Crystal; Space group; Functional; Remark; Volume [A^3/atom]
Mo2Ge; No. 162; LDA; doubtful: it relaxed to a cell whose proportions differ from the given one's by over 8%; 18